Calculated properties

C2 Hf1 Nb1 (P4/mmm, no. 123), (100) plane strained biaxially by +0.8%; PBE (remark: without LO-TO splitting); ω_max(Γ): 593 cm^-1
Fe2CoPd (Amm2); MACE-MPA-0 (machine-learned potential) (remark: without LO-TO splitting); ω_max(Γ): 212 cm^-1
Na2 Sr1 Ta2 Te7 (I4/mmm, no. 139); SevenNet-l3i5 (machine-learned potential) (remark: without LO-TO splitting); ω_max(Γ): 172 cm^-1
C1 S1 Sc2 (P3m1, no. 156); PBEsol (remark: doubtful; without LO-TO splitting); ω_max(Γ): 655 cm^-1